DFT results

[PBEsol] ordered Sn0.125Ge0.625Si0.25 (space group Pmm2): density of states within about 0.2 eV of the Fermi level = 0.020 states/eV per atom
[vdW-DF3-opt1] InZnMg2 (space group Cmmm) (remark: doubtful): density of states within about 0.2 eV of the Fermi level = 0.329 states/eV per atom